Calculated properties

| crystal | symmetry | case | functional | remark | result |
|---|---|---|---|---|---|
| La$_2$O$_3$(0001) (hexagonal, hydroxylated, 10.0 OH/nm²) | - | C atom (in C7H12NOZr; bonded to 3 H and N; one of 2 alike) of the adsorbed product of the step O-Zr(C5H5)(NMe2)2* + H2O → O-Zr(C5H5)(NMe2)(OH)* + HNMe2 (earlier: ZrCp(NMe2)3 binds at O-H and loses NMe2 as HNMe2), 0.83 nm⁻² coverage | r2SCAN ΔSCF on r2SCAN+rVV10 geometries | not checked against measurements; one of several forms of this termination; the surface is metastable, as it has a lower form; the product may have lower forms; a little less sure, as it converged slowly | C 1s core-level shift relative to C bonded to 3 H and N in gas-phase ZrCp(NMe2)3 -1.63 eV; screening part of the C 1s XPS binding-energy shift relative to C bonded to 3 H and one N in gas-phase CpZr(NMe2)3 -0.92 eV |
| 4H-SiC | No. 186 | nearest-neighbor Si$_{C}$–Ti$_{Si}$ pair, 4H polytype, charge 0, on the C site with 4 Si at 1.89 Å and the Si site with 4 C at 1.88 to 1.89 Å, atom: C with 3 Si at 1.85 to 1.87 Å and 1 Ti at 2.00 Å, 2.0 Å from the defect | PBEsol ΔSCF on r2SCAN geometries | such values missed their lab check | ΔE$_B$(C 1s) relative to the same site in the perfect lattice -0.58 eV; C 1s core-level binding energy shift relative to the average over C sites in the perfect crystal -0.61 eV |
| hydroxylated α-cristobalite SiO$_2$(101) (single silanols, 4.9 OH/nm²) | - | C atom (in a molecule with no bond to the surface; bonded to 3 H and N; one of 4 alike) of intact adsorbed SiH2(NMe2)2, 0.61 nm⁻² coverage | PBEsol ΔSCF on r2SCAN+rVV10 geometries | not checked against measurements | core-level C 1s binding-energy shift (relative to C bonded to 3 H and N in gaseous SiH2(NMe2)2) 0.36 eV |
| 4H-SiC with SiO$_2$ films on its polar faces | - | added C atom (bonded to 1 C at 1.37 Å and 2 Si at 1.77 to 1.79 Å; 6.8 Å into the 4H-SiC from the interface at the Si face (0001) of 4H-SiC) at interstitial C (charge 0; spin moment 2 μB; 6.8 Å into the 4H-SiC from the interface at the Si face (0001) of 4H-SiC) in a stack | HSE06 ΔSCF | atoms' shifts narrowly missed their lab check; one small model of the interface; the mean of any spin-split line | C 1s core-level shift relative to the mean binding energy inside defect-free 4H-SiC -0.38 eV |
| bare (111) face of Cu$_2$O | - | C atom (in CH3; bonded to 3 H, and to Cu of the surface) of reacted Hf(MeCp)2Me(OMe) (split into C13H17HfO (on O) and CH3 (on Cu)), 0.81 nm⁻² coverage | r2SCAN ΔSCF on r2SCAN+rVV10 geometries | not checked against measurements; another termination may be more stable; the surface is metastable, as it has a lower form; includes a rearrangement of the slab; other products may be lower | core-level C 1s binding-energy shift (relative to C bonded to 3 H and Hf in gaseous Hf(MeCp)2Me(OMe)) -0.23 eV; initial-state part of the C 1s shift (relative to C bonded to 3 H and Hf in gaseous Hf(MeCp)2Me(OMe)) 1.41 eV; final-state (screening) part of the C 1s shift (relative to C bonded to 3 H and Hf in gaseous Hf(MeCp)2Me(OMe)) -1.64 eV |
| bare Co(0001) surface | - | C atom (in C2H6Al; bonded to 3 H and Al; one of 2 alike) of the adsorbed product of the step AlMe3 → AlMe2* + Me*, 1.19 nm⁻² coverage | PBEsol ΔSCF on r2SCAN+rVV10 geometries | not checked against measurements; the product may have lower forms | vacuum-referenced C 1s BE shift (adsorbate-free substrate's work function added) from the vapor-phase AlMe3 value for C with bonds to 3 H and Al -1.35 eV |
| (0001)-oriented wurtzite-phase ZnO, surface-hydroxylated to 5.6 bridging OH groups/nm² | - | C atom (in C6H16NSi; bonded to 3 H and C; one of 4 alike) of reacted SiH3(NiPr2) (split into C6H16NSi (on O) and H (on Zn)), 0.92 nm⁻² coverage | HSE06 ΔSCF on r2SCAN+rVV10 geometries | not checked against measurements; the slab has an unscreened polarization field; other products may be lower | C 1s core-electron binding energy shift (ΔCEBE) relative to C bound to 3 H and C in an isolated SiH$_3$(NiPr$_2$) molecule -1.87 eV |
| HfO$_2$(001) (monoclinic, fluorinated, bridging F: 7.6 nm⁻²) | - | C atom (bonded to 3 H and N; one of 2 alike) of intact adsorbed SiMe3(NMe2), 0.95 nm⁻² coverage | HSE06 ΔSCF on r2SCAN+rVV10 geometries | not checked against measurements; one of several forms of this termination; the surface is metastable, as it has a lower form | ΔE$_B$(C 1s) relative to C bound to one N and 3 H in gaseous (CH3)3SiN(CH3)2 -0.20 eV |
| unpassivated silicon (100) in the p(2×2) tilted-dimer structure | - | C atom (bonded to N and 3 C; C-N 1.48 Å, C-C 1.52 to 1.53 Å) of intact adsorbed SiH2(NHtBu)2, 0.42 nm⁻² coverage | PBEsol ΔSCF on r2SCAN+rVV10 geometries | not checked against measurements; at best metastable, as a reacted form is lower | core-level C 1s binding-energy shift (relative to C bonded to N and 3 C in gaseous SiH2(NHtBu)2) -0.13 eV |
| dimerized (100) surface of Si$_{0.5}$Ge$_{0.5}$ with (2×1) periodicity and one chlorine atom adsorbed on each dimer atom | - | C atom (in C4H10Ga; bonded to 3 H and C; one of 2 alike) of reacted GaEt3 (split into C4H10ClGa (with Cl from the slab, on Cl) and C2H5 (on Ge)), 0.82 nm⁻² coverage | r2SCAN ΔSCF on r2SCAN+rVV10 geometries | not checked against measurements; one random arrangement of the alloy; other products may be lower | C 1s chemical shift ΔE$_b$ against C with 3 H and one C as neighbours in triethylgallium vapour -0.26 eV; initial-state part of the C 1s shift (relative to C bonded to 3 H and C in gaseous GaEt3) 0.98 eV; core-hole screening (final-state) term of the C 1s binding energy shift w.r.t. C with 3 H and one C neighbors in gas-phase TEGa -1.24 eV |
| bare (100) face of TiN | - | C atom (in C2H5Zn; bonded to 3 H and C) of the adsorbed product of the step ZnEt2 → ZnEt* + Et*, 0.86 nm⁻² coverage | r2SCAN ΔSCF on r2SCAN+rVV10 geometries | not checked against measurements; the product may have lower forms | C 1s core-level shift vs. C bonded to 3 H and C in gaseous DEZ (adsorbate-free surface work function added) -2.22 eV; initial-state part of the C 1s shift (relative to C bonded to 3 H and C in gaseous ZnEt2, after adding the adsorbate-free surface's work function) -0.11 eV; final-state (screening) part of the C 1s shift (relative to C bonded to 3 H and C in gaseous ZnEt2, after adding the adsorbate-free surface's work function) -2.11 eV |
| hydroxyl-terminated α-Al$_2$O$_3$(0001) at a bridging OH coverage of 15.3 nm⁻² | - | C atom (in a molecule with no bond to the surface; bonded to 4 C) of intact adsorbed dicobalt hexacarbonyl tert-butylacetylene, 0.73 nm⁻² coverage | HSE06 ΔSCF on r2SCAN+rVV10 geometries | not checked against measurements | core-level C 1s binding-energy shift (relative to C bonded to 4 C in gaseous CCTBA) -0.85 eV |
| am-Ta$_2$O$_5$ with a surface OH concentration of 4.7 per nm² | - | C atom (in C9H21O3Ti; bonded to H, O and 2 C; one of 3 alike) of the adsorbed product of the step O-H* + Ti(OiPr)4 → O-Ti(OiPr)3* + iPrOH, 0.79 nm⁻² coverage | HSE06 ΔSCF on r2SCAN+rVV10 geometries | not checked against measurements; one small patch, and a learned potential made the glass; the surface is metastable, as it has a lower form; the product may have lower forms | core-level C 1s binding-energy shift (relative to C bonded to H, O and 2 C in gaseous Ti(OiPr)4) -0.77 eV |
| bare GaN(10-10) | - | C atom (in CH3; bonded to 3 H, and to Ga of the surface) of reacted AlMe2(OiPr) (split into C4H10AlO (on Ga and N) and CH3 (on Ga)), coverage 1.01 per nm² | PBEsol ΔSCF on r2SCAN+rVV10 geometries | not checked against measurements; other products may be lower | chemical shift of the carbon 1s binding energy relative to carbon bound to 3 H and Al in dimethylaluminium isopropoxide vapour -1.29 eV |
| am-InGaZnO$_4$ with a surface OH concentration of 6.9 per nm² | - | C atom (bonded to N and 3 C; C-N 1.52 Å, C-C 1.53 Å) of intact adsorbed SiH2(NHtBu)2, 0.43 nm⁻² coverage | PBEsol ΔSCF on r2SCAN+rVV10 geometries | not checked against measurements; one small patch, and a learned potential made the glass; the surface is metastable, as it has a lower form; a bond of the surface opens | core-level C 1s binding-energy shift (relative to C bonded to N and 3 C in gaseous SiH2(NHtBu)2) -0.47 eV |
| bare Ta(110) surface | - | C atom (bonded to H, N and C, and to Ta of the surface; C-N 1.45 Å, C-C 1.50 Å, C-surface Ta 2.35 Å) of intact adsorbed pyridine, 0.81 nm⁻² coverage | RPBE ΔSCF on r2SCAN+rVV10 geometries | not checked against measurements | core-level C 1s binding-energy shift (relative to C bonded to H, N and C in gaseous pyridine, after adding the adsorbate-free surface's work function) -1.87 eV |
| hydroxylated m-ZrO$_2$($\bar{1}$11) at a bridging OH coverage of 4.5 nm⁻² | - | C atom (in C12H29N3Ta; bonded to N and 3 C) of the adsorbed product of the step O-H* + Ta(NtBu)(NEt2)3 → O-Ta(NtBu)(NEt2)2* + HNEt2, 0.75 nm⁻² coverage | HSE06 ΔSCF on r2SCAN+rVV10 geometries | not checked against measurements; the product may have lower forms | core-level C 1s binding-energy shift (relative to C bonded to N and 3 C in gaseous Ta(NtBu)(NEt2)3) -0.52 eV |
| gaseous N-methylmethanimine (MeNCH2) | - | C atom (bonded to 2 H and N), isolated molecule | CCSD(T) with a fixed core hole on r2SCAN+rVV10 geometries | - | C 1s CLS relative to C coordinated to 4 H in an isolated CH$_4$ molecule 1.15 eV |
| Ge(100)-(2×1) with every dimer capped by one OH and one H, the OH groups aligned on one side of the row | - | C atom (in C5H2F6O2; bonded to 3 F and C; one of 2 alike) of reacted hexafluoroacetylacetone (enol) (turned into C5H3F6O3 (with OH from the slab, on Ge)), 0.78 nm⁻² coverage | HSE06 ΔSCF on r2SCAN+rVV10 geometries | not checked against measurements; other products may be lower | C 1s core-level shift relative to C bonded to 3 F and C in gas-phase Hhfac, averaged over 2 such atoms -2.25 eV |
| bare rutile TiO2(110) | - | C atom (in C2H6N; bonded to 3 H and N; one of 2 alike) of reacted Hf(NMe2)4 (split into C6H18HfN3 (on O and Ti) and C2H6N (on Ti)), coverage 0.87 per nm² | HSE06 ΔSCF on r2SCAN+rVV10 geometries | not checked against measurements; other products may be lower | C 1s binding-energy shift relative to gas-phase Hf(NMe2)4 (C bonded to 3 H and N), averaged over 8 atoms of this kind 0.30 eV |
| bare Ir(111) surface | - | C atom (in CH2O; bonded to 2 H and O, and to Ir of the surface) of the adsorbed product of the step OMe* → H2C=O* + H* (earlier: OMe is adsorbed alone), 0.98 nm⁻² coverage | r2SCAN ΔSCF on r2SCAN+rVV10 geometries | not checked against measurements; the product may have lower forms | core-level C 1s binding-energy shift (relative to C bonded to 3 H and O in gaseous MeOH, after adding the adsorbate-free surface's work function) -2.62 eV; initial-state part of the C 1s shift (relative to C bonded to 3 H and O in gaseous MeOH, after adding the adsorbate-free surface's work function) 1.41 eV; final-state (screening) part of the C 1s shift (relative to C bonded to 3 H and O in gaseous MeOH, after adding the adsorbate-free surface's work function) -4.03 eV |
| bare C54-TiSi2(001) | - | C atom (bonded to 3 H and N; C-N 1.45 Å; one of 4 alike) of intact adsorbed Sn(NMe2)4, coverage 0.64 per nm² | r2SCAN ΔSCF on r2SCAN+rVV10 geometries | not checked against measurements; the thin slab distorts; the surface is metastable, as it has a lower form; partly dissociated, with a bond stretched by over 18%; at best metastable, as a reacted form is lower; the hole is probably overscreened in this small cell; a charge-transfer final state, so the main line may lie higher | vacuum-referenced C 1s binding-energy shift (using the adsorbate-free surface work function) relative to C bonded to 3 H and N in gaseous Sn(NMe2)4 -1.38 eV; final-state (screening) part of the C 1s shift (relative to C bonded to 3 H and N in gaseous Sn(NMe2)4, after adding the adsorbate-free surface's work function) -1.50 eV |
| clean β-Ga$_2$O$_3$(010) surface | - | C atom (bonded to 3 H and C) of intact adsorbed acetic acid, 0.73 nm⁻² coverage | PBEsol ΔSCF on r2SCAN+rVV10 geometries | not checked against measurements; the surface is metastable, as it has a lower form; at best metastable, as a reacted form is lower; a bond of the surface opens | C 1s core-electron binding energy shift (ΔCEBE) relative to C bound to 3 H and C in an isolated AcOH molecule -1.34 eV |
| W(110) surface with a 1/2 ML (2×1) oxygen overlayer in threefold sites | - | C atom (in C3H9Si; bonded to 3 H and Si; one of 3 alike) of reacted SiMe3Cl (split into C3H9Si (on O) and Cl (on W)), 0.88 nm⁻² coverage | RPBE ΔSCF on r2SCAN+rVV10 geometries | not checked against measurements; other products may be lower | C 1s CLS (reference: C bonded to 3 H and Si in gaseous SiMe3Cl, adsorbate-free surface WF added) -1.01 eV |